r2SCAN+rVV10 gives AuSe3 (space group Pnma) a states at the Fermi level per eV per atom of its element (Au 5d) of 0.31 and a states at the Fermi level per eV per atom of its element (Se 4p) of 0.42.